Calculated properties

Formula; Symmetry; System; Functional; Remark; Result
orthorhombic F6GeSr; No. 71; -; HSE06+BSE; -; "binding energy of the lowest direct exciton 2.984 eV; energy of the lowest bright exciton 6.648 eV; refractive index at 589 nm with excitons 1.377"
rhombohedral CoI3; No. 148; 2D sheet, 1L; G0W0+BSE; -; "binding energy of the lowest direct exciton 0.977 eV; energy of the lowest bright exciton 2.169 eV"
monoclinic CdO6Ta2; No. 12; -; HSE06+BSE; -; "binding energy of the lowest direct exciton 0.592 eV; refractive index at 589 nm with excitons 2.145"
tetragonal BiNb2O8Y; No. 82; -; HSE06+BSE; -; "binding energy of the lowest direct exciton 0.412 eV; energy of the lowest bright exciton 4.074 eV; refractive index at 589 nm with excitons 2.438"
monoclinic Ag5Br2F3 (100) surface; No. 12; slab thickness = 5.1 Å; HSE06+BSE; -; "binding energy of the lowest direct exciton 1.244 eV; energy of the lowest bright exciton 1.454 eV"
tetragonal YNbO4; I41/a; -; HSE06+BSE; -; "binding energy of the lowest direct exciton 0.950 eV; energy of the lowest bright exciton 5.012 eV; refractive index at 589 nm with excitons 2.191"
tetragonal ordered Hf0.25Zr0.5Ti0.25SiO4; No. 115; -; HSE06+BSE; -; "binding energy of the lowest direct exciton 0.866 eV; energy of the lowest bright exciton 3.679 eV; onset of strong absorption (10 per μm) 3.787 eV; reflectance at 589 nm 12.69 %; refractive index at 589 nm 2.107"
trigonal Cl7Nb3Te; No. 164; 2D sheet, 1L; HSE06+BSE; -; "binding energy of the lowest direct exciton 1.245 eV; energy of the lowest bright exciton 0.864 eV"
Ba5Nb4O15; P-3m1; -; HSE06+BSE; -; "binding energy of the lowest direct exciton 0.594 eV; energy of the lowest bright exciton 3.688 eV; refractive index at 589 nm with excitons 2.294"
LaTaO4; Cmc21; -; HSE06+BSE; doubtful; "binding energy of the lowest direct exciton 0.431 eV; refractive index at 589 nm with excitons 2.243"
orthorhombic MoSeTe; No. 58; 2D sheet, 1L; HSE06+BSE; -; "binding energy of the lowest direct exciton 0.446 eV; energy of the lowest bright exciton 1.391 eV"
Y2O2BrI; P4mm; sheet, 1 layer; HSE06+BSE; -; "binding energy of the lowest direct exciton 0.795 eV; energy of the lowest bright exciton 3.988 eV"